Simulation summary

| formula | system | experiment | theory | electron effective mass [m_e] |
|---|---|---|---|---|
| tetragonal perovskite barium metatitanate | -3% uniaxial strain parallel to [001] | BaTiO3 (P4mm): electron mass = 6.5 m_e (n-type) | GLLB-SC | 0.86 |